First-principles data

[LDA] monoclinic ordered Ga0.25Al0.75N (Pm, no. 6), Pm configuration, 42% heteroatomic pairs (remark: doubtful: it includes the strain energy of another functional's geometry): E_rel (reference: Pmc21 ordering, 42% unlike pairs) = 0.771 meV per atom